First-principles data

Calculations on Al₃As₄In in No. 215 with DFT (PBE) yield a lowest zone-centre optic mode frequency (negative when imaginary) of 68.79 cm⁻¹ and a refractive index difference ne − no of 0.000.
With SevenNet-l3i5 (machine-learned potential), we obtain for marcasite-type FeSe₂ in No. 58 ((010)-plane biaxial strain: +1%) a lowest zone-centre optic mode frequency (negative when imaginary) of 122.6 cm⁻¹.
With DFT (r2SCAN), we obtain for PdTe₂ in No. 164 (under 6 GPa) a lowest zone-centre optic mode frequency (negative when imaginary) of 84.02 cm⁻¹.
With DFT (PBE), we obtain for Ga₂N₅Sc₂Y in No. 160 a lowest zone-centre optic mode frequency (negative when imaginary) of 71.17 cm⁻¹.